DFT results

Compound; Space group; Functional; Remark; Energy of mixing from Bi2Se3 and Sb2Se3 in the P-3m1 structure [meV/atom]
BiSb5Se9; P31m, No. 157; BLYP+D3; doubtful: it includes the strain energy of another functional's geometry; 0.290